Computed values

triclinic SbI3Cl7F (P1)
functional: r2SCAN+rVV10
remark: doubtful: it includes the strain energy of another functional's geometry
energy relative to the composition-weighted average of SbI3Cl8 and SbI3F8 in their P-1 forms: -5.939 meV/atom